Computed values

crystal, system, theory, remark, shortest edge of the pseudocubic cell [Å], middle edge of the pseudocubic cell [Å], longest edge of the pseudocubic cell [Å]
P21/c ZrO2 with 3.12% of the cations replaced by Si and 3.12% by Sn, "unstressed, disorder represented by a single Zr30SiSnO64 quasirandom cell", HSE06 hybrid DFT, not checked against measurements, 5.156, 5.163, 5.354
"scandium and tungsten co-doped o-HfO2 (Pbcn), dopant contents 6.25% Sc and 3.12% W of cation sites", "unstressed, disorder represented by a single Hf29Sc2WO64 quasirandom cell", r2SCAN meta-GGA, not checked against measurements, 4.894, 5.217, 5.737